Simulation summary

Within r²SCAN+rVV10, Pd adsorbed on free-standing single-layer 2H-MoS2 (remark: not checked against measurements) is found to have a binding energy of the free neutral atom to the sheet (positive if bound) of 2.65 eV.